With r2SCAN+U, we obtain for VO(H2PO4)2 in P4/ncc an electron effective mass along the c axis of 1.5 m_e.

Calculations on NbOICl2 in C2 with r2SCAN+rVV10 yield an electron effective mass at 20° from the normal to the ab plane of 4.0 m_e, an electron effective mass along [010] of 9.4 m_e and an effective mass of electrons at an angle of 20° to the crystallographic a axis of 13 m_e.

Calculations on AcTeCl in P4/nmm with r2SCAN+rVV10 yield an in-plane (ab) electron effective mass of 0.31 m_e and an electron effective mass along the c axis of 0.76 m_e.

With r2SCAN meta-GGA, we obtain for Cs2Hf2O5 in C2/m an electron effective mass along [010] of 0.43 m_e, an effective electron mass at 26° to the [101] direction of 0.44 m_e and a [10−1]-direction electron mass of 0.49 m_e.

With r2SCAN meta-GGA, we obtain for MgPo(BO3)2 in R-3 an in-plane (ab) electron effective mass of 1.6 m_e and an electron effective mass along the c axis of 4.2 m_e.

With r2SCAN meta-GGA, we obtain for BaPdRhO6 in P312 an in-plane (ab) electron effective mass of 9.3 m_e.

With r2SCAN+rVV10, we obtain for Rb3CeBi2Te6 in C2/m an electron effective mass along [010] of 17 m_e and an effective electron mass in the a direction of 24 m_e.

Calculations on C24H24N4O4Si in P-1 with r2SCAN+rVV10 yield an electron effective mass at 5° from the normal to the ab plane of 3.6 m_e, an electron effective mass at 17° from the b axis of 35 m_e and an effective electron mass at 17° to the a* axis of 41 m_e.

Calculations on CsZnScS3 in Cmcm with r2SCAN+rVV10 yield an effective electron mass in the a direction of 0.70 m_e, an electron effective mass along the c axis of 0.80 m_e and an electron effective mass along [010] of 43 m_e.

Calculations on C12H24N6O6S4 in P-1 with r2SCAN+rVV10 yield an effective electron mass at 15° to the b* axis of 1.7 m_e and an effective mass of electrons at an angle of 8° to the crystallographic a axis of 8.9 m_e.

With r2SCAN+rVV10, we obtain for K5H3Br2 in C2/m an effective mass of electrons at an angle of 16° to the crystallographic a axis of 0.46 m_e, an electron effective mass along [010] of 0.61 m_e and an electron effective mass at 16° from the normal to the ab plane of 1.4 m_e.

Calculations on GeIrTe in P2_1 with r2SCAN meta-GGA yield an effective electron mass at 5° to the [10−1] direction of 0.93 m_e, an effective electron mass at 4° to the [101] direction of 1.9 m_e and an electron effective mass along [010] of 3.4 m_e.

With r2SCAN meta-GGA, we obtain for SrCu2(BO3)2 in I4/mcm an in-plane (ab) electron effective mass of 1.6 m_e and an electron effective mass along the c axis of 18 m_e.

With r2SCAN+U, we obtain for Bi2CdCoO6 in P1 an effective electron mass at 25° to the [011] direction of 0.79 m_e, an effective mass of electrons at an angle of 4° to the crystallographic a axis of 0.83 m_e and an effective electron mass at 17° to the [01−1] direction of 1.1 m_e.

Calculations on Na3Cr2MoO6 in C2/m with r2SCAN+U yield an effective mass of electrons at an angle of 4° to the crystallographic a axis of 2.1 m_e, an electron effective mass along [010] of 2.5 m_e and an electron effective mass at 4° from the normal to the ab plane of 2.6 m_e.

With r2SCAN+U, we obtain for CoCrO4H2 in P-3m1 an in-plane (ab) electron effective mass of 2.4 m_e and an electron effective mass along the c axis of 16 m_e.

With r2SCAN+rVV10, we obtain for Hg2SIBr in C2/m an effective electron mass at 16° to the a* axis of 0.21 m_e, an electron effective mass along [010] of 0.23 m_e and an electron mass 16° off the c-axis of 0.40 m_e.

Calculations on Li4CoPoO6 in C2 with r2SCAN+U yield an effective electron mass at 4° to the [101] direction of 0.62 m_e, an electron effective mass along [010] of 0.95 m_e and an effective electron mass at 5° to the [10−1] direction of 1.0 m_e.

With r2SCAN+rVV10, we obtain for CsYIn2Br6 in R3 an in-plane (ab) electron effective mass of 1.3 m_e and an electron effective mass along the c axis of 1.1 m_e.

Calculations on La2Zr2O5Se2 in I4/mmm with r2SCAN meta-GGA yield an in-plane (ab) electron effective mass of 0.53 m_e.

Calculations on trigonal Na4Ti5O12 with r2SCAN meta-GGA yield an in-plane (ab) electron effective mass of 1.8 m_e and an electron effective mass along the c axis of 23 m_e.

With r2SCAN+U, we obtain for Na5LiMn2(CO3)2(PO4)2 in Pm an effective electron mass at 28° to the a* axis of 0.55 m_e, a [10−1]-direction electron mass of 0.60 m_e and an electron effective mass along [010] of 0.61 m_e.

Calculations on Li2V2O3(PO4)2 in P2_12_12 with r2SCAN meta-GGA yield an effective electron mass in the a direction of 1.0 m_e and an electron effective mass along [010] of 6.8 m_e.

Calculations on LaPS in Pnma with r2SCAN meta-GGA yield an electron effective mass along [010] of 0.35 m_e, an effective electron mass in the a direction of 0.37 m_e and an electron effective mass along the c axis of 0.40 m_e.